Computed values

Calculations on HfNi2Cu (No. 139) with r²SCAN yield a V/N of 13.0 Å^3/atom.

Calculations on Pt3Cu2In (No. 65) with r²SCAN yield a resistivity × MFP, worst axis of 11.4 ×10⁻¹⁶ Ω m².

Calculations on Eu(SO4)Cl (No. 14) with r²SCAN yield a plasma frequency of 0.50 eV, an RMS Fermi velocity of 0.59 ×10⁵ m/s, an interconnect figure of merit ρλ of 169 ×10⁻¹⁶ Ω m², a minimum unscreened plasma frequency of 0.25 eV, a maximum plasma energy ħω_p of 0.77 eV and a product of resistivity and electron mean free path along the most favourable axis of 90.0 ×10⁻¹⁶ Ω m².

Calculations on AgMgZnF6 (No. 15) with r²SCAN yield a max. atomic-sphere spin moment m_s of 0.60 Bohr magnetons and an energy of the lowest competing magnetic order relative to the lowest altermagnetic order of -1.2 meV per magnetic atom.

Calculations on LiBaInF6 (P-31c) with r²SCAN yield an E_form of -3.35 eV per atom.

With HSE06, we obtain for RbLi4Zn3F12 (No. 204) a calculated VBM–CBM gap of 0.00 eV.

With r²SCAN, we obtain for Sc4NiZn3 (No. 123) an average interband contribution to Im(ε) in the 800–2500 nm range of 16.

With r²SCAN, we obtain for Pu2N2Te (I4/mmm) an average QTAIM atomic volume of Pu of 18.6 Å3, an average QTAIM atomic volume of N of 12.0 Å3 and an average QTAIM atomic volume of Te of 36.0 Å3.

With r²SCAN+rVV10, we obtain for C12H8Ag2N8O6 (C2/c) an E_form of -0.02 eV per atom.

Calculations on Sr2PdSi3 (No. 191) with r²SCAN yield a Sr 4d projected DOS at the Fermi level (states/eV per Sr atom) of 0.28, a Pd 4d projected DOS at the Fermi level (states/eV per Pd atom) of 0.17 and a Si 3p projected DOS at the Fermi level (states/eV per Si atom) of 0.35.

Calculations on Ba2Pd3Ga (No. 63) with r²SCAN yield an unscreened free-electron (Drude) plasma energy of 2.77 eV, a minimum unscreened plasma energy over polarizations of 1.22 eV, a lowest plasmon energy of 8.87 eV, a solar absorptivity of the opaque material of 50 %, a VLT (10 nm film) of 31 % and a hyperbolic window width of 0.21 eV.

With r²SCAN+rVV10, we obtain for bismuth (No. 65) an elastic constant C11 of 78.7 GPa, an elastic constant C12 of 64.3 GPa, an elastic constant C13 of 6.3 GPa, an elastic constant C22 of 80.1 GPa, an elastic constant C23 of 3.4 GPa and an elastic constant C33 of 73.7 GPa.

Calculations on BaZnInBi2 (No. 12) with r²SCAN+rVV10 yield an Im ε_inter at ħω = 3 eV of 17 and an Im ε_inter at ħω = 5 eV of 5.4.

With r²SCAN+rVV10, we obtain for Ra3P4 (No. 43) a phosphorus 3p occupation number per atom of 4.2 and a VBM-referenced center of mass of the occupied P 3p partial DOS of -2.53 eV.

Calculations on CaIr6Si4 (No. 187) with r²SCAN yield an E_form of -0.81 eV per atom.

Calculations on Mn3Pd4Sn (No. 139) with r²SCAN yield a calculated VBM–CBM gap of 0.00 eV.

Calculations on Zr6Sb2As (No. 38) with r²SCAN yield a Zr 4d projected DOS at the Fermi level (states/eV per Zr atom) of 1.20, a Sb 5s projected DOS at the Fermi level (states/eV per Sb atom) of 0.011, a Sb 5p projected DOS at the Fermi level (states/eV per Sb atom) of 0.12, an As 4s projected DOS at the Fermi level (states/eV per As atom) of 0.010 and an As 4p projected DOS at the Fermi level (states/eV per As atom) of 0.14.

Calculations on Sr4FeOsO8 (Cmmm) with r²SCAN+U yield a ΔE_hull of 0.0 meV atom⁻¹, a crystal density of 6.20 g/cm3 and a heat of formation with spin-orbit effects included of -2.543 eV per atom.

With r²SCAN+rVV10, we obtain for Ba2GaPuS5 (No. 36) a plutonium 5f occupation number per atom of 5.3, a VBM-referenced center of mass of the occupied Pu 5f partial DOS of -0.58 eV, a sulfur 3p occupation number per atom of 4.9 and a VBM-referenced center of mass of the occupied S 3p partial DOS of -2.81 eV.

With r²SCAN+rVV10, we obtain for C6H10CdCl4N2 (No. 14) an average N Bader charge of -1.18 e, an average H Bader charge of 0.34 e, an average Cd Bader charge of 1.22 e, an average C Bader charge of 0.10 e and an average Cl Bader charge of -0.70 e.

Calculations on La18Ni12O41 (Cm) with r²SCAN+U yield a hole effective mass at 6° from [101] of 1.1 m₀ and a hole effective mass at 20° from [10−1] of 8.9 m₀.

With r²SCAN+U, we obtain for MnTiO4 (No. 13) a hole effective mass at 16° from [101] of 1.7 m₀, a hole effective mass at 10° from [10−1] of 4.2 m₀ and a m_h* along b of 15 m₀.

Calculations on VAu8 (No. 139) with r²SCAN yield a max. atomic-sphere spin moment m_s of 2.53 Bohr magnetons.

Calculations on Mg3FePd12 (No. 123) with r²SCAN yield an average QTAIM atomic volume of Mg of 5.4 Å3, an average QTAIM atomic volume of Fe of 10.7 Å3 and an average QTAIM atomic volume of Pd of 17.7 Å3.